DFT results

BaPoO3 in Imma by r²SCANh → magnetic moment 0.0 μB per atom
gamma-CuI in F-43m by r2SCAN meta-GGA → density 5.80 g/cm³, energy above competing phases 21 meV/atom, cohesive energy 2.77 eV/atom; vs observed: density 5.68 g/cm³ (marshite, cubic, specific gravity), cohesive energy 2.65 eV per atom
triclinic SnV3O8 in P1 by r²SCAN+U → bulk modulus 207 GPa
monoclinic YMgCo2 in P2/m, double counting: fixed, bands: pbesol, kelvin: 600 by PBEsol+DMFT at 600 K with a fixed double counting → magnetic ions' share of the states at the poorer edge of the gap by DMFT, taken as 0 if there is no gap or a wide band sets it 0.00 %
VNi3P3 in Cmcm by r²SCAN+rVV10 → volume 12 Å³ per atom
PdTiO2 in Pmm2 by r²SCAN+U → volume 13 Å³ per atom
tetragonal MnFe in P4/nmm, (103) facet by r2SCAN meta-GGA → surface energy 2.1 J/m²
UOs3B in Pm-3m, (110) surface by DFT (PBEsol) → surface energy 2.4 J/m²
MnZn2As2 in R-3m, double counting: following, bands: r2scan, kelvin: 600 by r²SCAN+DMFT at 600 K, paramagnetic → paramagnet's largest lasting local moment along one axis by DMFT 4.75 μB, largest instantaneous local moment along one axis by DMFT 4.77 μB
hexagonal BiHg3Se4I in P63mc by r2SCAN meta-GGA → bulk modulus 21 GPa
Au2HfS3 in P-3m1 by r²SCAN+rVV10 → calculated band gap 0.1 eV
zavaritskite (BiOF) in P4/nmm by DD-RSH-CAM with spin-orbit coupling → calculated excess of the least direct gap over the band gap by DD-RSH-CAM 0.00 eV
monoclinic Li6LaAs3 in P2/c by r2SCAN meta-GGA → volume 18 Å³ per atom
cubic K3BaNb4O12 in Im-3m by r2SCAN meta-GGA → bulk modulus 193 GPa
rhombohedral HfV2O5 in R-3m by r²SCAN+U → volume 11 Å³ per atom
monoclinic MgGa2TiO6 in P2/c by r²SCAN+rVV10 → formation energy -2.7 eV per atom
monoclinic Zr2Nb2C3 in C2/m by r²SCAN+DMFT at 600 K with a fixed double counting, paramagnetic → paramagnet's gap by DMFT 0.0 eV, mass enhancement by DMFT 1.05, electronic heat capacity coefficient γ by DMFT, per formula unit 5.1 mJ/(mol K²), largest instantaneous local moment along one axis by DMFT 1.66 μB, paramagnet's largest lasting local moment along one axis by DMFT 0.08 μB
Ba3Gd4O9 in R32 by r2SCAN meta-GGA → shear modulus 44 GPa, Young's modulus 117 GPa
triclinic Cu2B2O5 in P-1 by r²SCAN+U → largest atomic moment 0.74 μB, magnetisation 0.00 T, lead of parallel spins over the best other order -12 meV per magnetic atom
LiBe4H4(BH4)5 in P-4 by r2SCAN meta-GGA → density 0.55 g/cm³, energy above competing phases 25 meV/atom, cohesive energy 3.19 eV/atom
tetragonal Co3MnSe4 in P-4m2 by r²SCAN+rVV10 → magnetic moment 0.0 μB per atom
rhombohedral TiTa7Fe4Ir6Sn8 in R3m by r2SCAN meta-GGA → density 12.79 g/cm³, energy above competing phases 48 meV/atom, cohesive energy 6.11 eV/atom, states at Fermi level 0.22 per eV per atom
orthorhombic Ba2CaRuSb3 in Cmce by r2SCAN meta-GGA → volume 36 Å³ per atom
orthorhombic Sr2AlIrS5 in Pnma by r2SCAN meta-GGA → volume 22 Å³ per atom